At the r²SCAN+SOC level, holes in Bi2Ti4O11 in C2/c shows a highest power factor normalised by the relaxation time at 300 K of 9.1 ×10¹⁰ W/(m K² s), a highest power factor normalised by the relaxation time at 600 K of 15 ×10¹⁰ W/(m K² s) and a highest power factor normalised by the relaxation time at 900 K of 21 ×10¹⁰ W/(m K² s).
According to r²SCAN, CdO in P63/mmc (temperature: 300 K) has a κ_lat (a axis) of 12 W/(m K), a phonon thermal conductivity along b of 12 W/(m K) and a c-axis lattice thermal conductivity of 21 W/(m K).